Calculations on NbAu₂ (space group I4/mmm) with r2SCAN yield a lowest optical phonon frequency at Γ (imaginary shown as negative) of 76.48 cm^-1. With vdW-DF2, we obtain for KInC₂O₆ (space group R3̄) a lowest optical phonon frequency at Γ (imaginary shown as negative) of 112.0 cm^-1. Calculations on PdPtSi (space group F4̄3m) with BLYP yield a lowest optical phonon frequency at Γ (imaginary shown as negative) of 149.1 cm^-1. With HSE06, we obtain for La₄N₂S₃ (space group C2/c) a lowest optical phonon frequency at Γ (imaginary shown as negative) of 64.91 cm^-1. With optPBE-vdW, we obtain for NiCu₂ (space group I4/mmm) (-2.4% uniaxial strain parallel to [110]) a lowest optical phonon frequency at Γ (imaginary shown as negative) of 141.0 cm^-1. With HSE06, we obtain for Sr₄CdHgAs₄ (space group Cm) (under biaxial strain of -0.5% in the (001) plane) a lowest optical phonon frequency at Γ (imaginary shown as negative) of 48.73 cm^-1. With PBEsol, we obtain for Li₅NBr₂ (space group Immm) (at 8 gigapascals) a lowest optical phonon frequency at Γ (imaginary shown as negative) of 98.06 cm^-1, a one-third of the trace of the high-frequency dielectric tensor of 4.183 and a long-wavelength refractive index n∞ averaged over polarisation directions of 2.045. Calculations on Y₂SSe₂ (space group R3̄m) (same cell size and shape as Bi₂SSe₂) with PET-OMAD-S+D3(BJ) (machine-learned potential) yield a lowest optical phonon frequency at Γ (imaginary shown as negative) of 62.32 cm^-1. With PBEsol, we obtain for Pt₄SiP (space group R3̄m) a lowest optical phonon frequency at Γ (imaginary shown as negative) of 87.64 cm^-1. With EAM (force field), we obtain for CoNiAgCu (space group Pmm2) a lowest optical phonon frequency at Γ (imaginary shown as negative) of 88.60 cm^-1. Calculations on SnAs₂Te₄ (space group R3̄m) with rVV10 yield a lowest optical phonon frequency at Γ (imaginary shown as negative) of -43.39 cm^-1. With PET-OMat-S (machine-learned potential), we obtain for Nb2W2MoC5 (space group P3m1) a lowest optical phonon frequency at Γ (imaginary shown as negative) of 87.02 cm^-1. With HSE06+D3(BJ), we obtain for arsenic triselenide (space group C2/m) (+1.5% uniaxial strain parallel to [100]) a lowest optical phonon frequency at Γ (imaginary shown as negative) of 53.31 cm^-1. With PET-OMat-S+D3(BJ) (machine-learned potential), we obtain for Ga₃AlN₂P₂ (space group Cm) (+0.75% uniaxial strain parallel to [010]) a lowest optical phonon frequency at Γ (imaginary shown as negative) of 82.42 cm^-1. Calculations on MgZn₃O₄ (space group P4̄3m) (at 4 gigapascals) with PBEsol yield a lowest optical phonon frequency at Γ (imaginary shown as negative) of 121.0 cm^-1, an average κL at room temperature of 32.02 W m⁻¹ K⁻¹ and a lattice thermal conductivity (κxx + κyy + κzz)/3 at room temperature with one isotope per element of 35.43 W m⁻¹ K⁻¹. With HSE06, we obtain for Rh (space group P63/mmc) a lowest optical phonon frequency at Γ (imaginary shown as negative) of 95.25 cm^-1.